First-principles data

Cl at an interstitial site in low-density amorphous InGaZnO<sub>4</sub>, ρ = 5.24 g cm⁻³, charge -1, as a chloride ion, with Cl bonded to Zn at 2.31 Å, Zn at 2.53 Å / r2SCAN (remark: a learned potential made the glass) / highest harmonic wavenumber of the defect's atoms, with the host held 224 cm-1 / Bader charge of that Cl -0.67 e